DFT results

Compound; Space group; Functional; V_zz(Ir) [×10²¹ V/m²]; Asymmetry parameter η of the Ir EFG tensor
Ge4IrPd3Sc2; P-4m2, no. 115; r²SCAN; -5.94; 0.00